Formula	Space group	Case	Functional	Remark	Result
Al1 Na1 Se4 Si1	I4̄	on the lattice of AgAlSiSe4	HSE12	-	calculated min. direct gap 4.194 eV
Au1 S3 Sr1 Y1	Cmcm	-	DD-r2SCANH+SOC	-	calculated min. direct gap 2.907 eV
Be1 Se4 Zn3	Pm	-	PBEsol	-	volume 20.9 A^3/atom
Ge3 La1 Os1	I4mm	-	PBEsol	-	DOS within ~0.2 eV of EF 0.382 states/eV per atom; directionally averaged bare plasma frequency 3.770 eV; ħω_p,ab 3.305 eV; c-axis Drude plasma frequency 4.560 eV; ρ0λ averaged over transport directions 18.97 10⁻¹⁶ Ω m²; ρ0λ within the basal plane 24.43 10⁻¹⁶ Ω m²
Mg1 N2 Si1	Cm	-	PBEsol	-	wavenumber of the lowest-lying optical phonon at the Brillouin zone centre (negative if imaginary) 165.8 cm-1; mean high-frequency relative permittivity 4.635; isotropically averaged refractive index n(λ → ∞) 2.153
Al6 Mo1 Ti4 W1	C2/m	+1.6% uniaxial strain along [010]	r²SCAN	-	d_max from W to its first coordination shell 2.950 Å; average strain perpendicular to the loading direction -0.494 %
As1 B3 P1 Sb1	P3m1	at 2 GPa	N12	without LO-TO splitting	highest phonon wavenumber at q = 0 (without LO–TO splitting) 788 cm-1
Br2 Na1 Rb1	R3̄m	-	LDA	without LO-TO splitting	highest phonon wavenumber at q = 0 (without LO–TO splitting) 163 cm-1